Calculated properties

## Sc2SeO6 (P212121), temperature: 300
Boltzmann equation in the hybrid HSE06 results
direction-averaged lattice thermal conductivity κ_lat at 300 K from the HSE06 phonon BTE: 2.87 W m-1 K-1
lattice thermal conductivity along the least conductive direction at 300 K (BTE, HSE06): 2.65 W m-1 K-1
HSE06 Boltzmann-transport lattice thermal conductivity anisotropy (highest/lowest direction) at 300 K: 1.14
average phonon linewidth-to-frequency ratio at 300 K from the Boltzmann transport equation with HSE06: 2.13 %
ratio of coherences' conductivity κC to total lattice thermal conductivity at 300 K (Boltzmann equation, HSE06): 19.81 %